Simulation summary

Formula	Space group	Theory	Result
Sr6N3BrF2	P-3m1	r²SCAN	ab-plane hole mass 6.9 m0
C14H16FN5O3	P-1	r²SCAN+rVV10	effective hole mass mh parallel to [01−1] 4.0 m0; hole effective mass along a direction 26° from [1−1−1] 13 m0; hole effective mass along a direction 19° from [111] 29 m0
CsBiGeI6	P312	r²SCAN+rVV10	ab-plane hole mass 20 m0; hole effective mass along c 15 m0
CsNiPS4	I4/mcm	r²SCAN+rVV10	ab-plane hole mass 39 m0; hole effective mass along c 1.9 m0